First-principles data

SnSSe, freestanding sheet, using the WSSe cell parameters / DFT-PBEsol / average DOS within approximately ±0.2 eV of the Fermi level: 0.599 states/eV per atom
TiNiSi2 [P4/mmm, No. 123], -0.75% (010) biaxial strain / DFT-PBEsol / average DOS within approximately ±0.2 eV of the Fermi level: 0.476 states/eV per atom / mean Fermi speed: 4.218 10⁵ m/s
ZrNb3 [Cmmm, No. 65], -1.2% (001) biaxial strain / DFT-PBE / average DOS within approximately ±0.2 eV of the Fermi level: 1.571 states/eV per atom / mean Fermi speed: 3.601 10⁵ m/s
FeCoB [Ima2, No. 46], +1.5% (001) biaxial strain / DFT (LDA) / average DOS within approximately ±0.2 eV of the Fermi level: 0.834 states/eV per atom / degree of spin polarisation around EF: -31.22 % / maximum local spin moment: 1.821 μB
Ca2TiSbO6 [P4/mmm, No. 123] / LAK / average DOS within approximately ±0.2 eV of the Fermi level: 0.118 states/eV per atom
rock-salt HfN / RPBE / average DOS within approximately ±0.2 eV of the Fermi level: 0.317 states/eV per atom / mean Fermi speed: 10.51 10⁵ m/s
Nb3Cr2N5 [C2/m, No. 12], +2.4% (100) biaxial strain / DFT-PBE / average DOS within approximately ±0.2 eV of the Fermi level: 0.515 states/eV per atom / degree of spin polarisation around EF: 19.91 % / maximum local spin moment: 2.212 μB / energy relative to the unstrained structure: 16.98 meV/atom / mean in-plane normal stress in the tension-positive convention: 10.56 GPa
CuCd4As3 [P-6m2, No. 187], external pressure of 0.5 GPa / DFT-PBEsol / average DOS within approximately ±0.2 eV of the Fermi level: 0.333 states/eV per atom
MgPbAs2 [P3m1] / DFT (r2SCAN) / average DOS within approximately ±0.2 eV of the Fermi level: 0.099 states/eV per atom
B2 CoAl [Pm-3m], +2.25% uniaxial strain along [001] / WC / average DOS within approximately ±0.2 eV of the Fermi level: 0.425 states/eV per atom
Cu6Ir3Pt [P-6m2] / PBE+D3(BJ)-ATM / average DOS within approximately ±0.2 eV of the Fermi level: 0.957 states/eV per atom
MnVP2 [P-3m1, No. 164], using the MnVAs2 cell parameters / AM05 / average DOS within approximately ±0.2 eV of the Fermi level: 0.816 states/eV per atom / mean Fermi speed: 2.711 10⁵ m/s / degree of spin polarisation around EF: -14.27 % / maximum local spin moment: 2.643 μB
Sr2TiMoO6 [P4/mmm] / DFT (r2SCAN) / average DOS within approximately ±0.2 eV of the Fermi level: 0.230 states/eV per atom
Rb2SbBr6 [Fm-3m, No. 225] / DFT (r2SCAN) / average DOS within approximately ±0.2 eV of the Fermi level: 0.319 states/eV per atom
hexagonal close-packed Sn / DFT (r2SCAN) / average DOS within approximately ±0.2 eV of the Fermi level: 0.485 states/eV per atom / mean Fermi speed: 13.53 10⁵ m/s / energy relative to the I4/mmm phase: 6.42 meV/atom
Au2Bi [P63/mmc], at 1 GPa / DFT-PBEsol / average DOS within approximately ±0.2 eV of the Fermi level: 0.359 states/eV per atom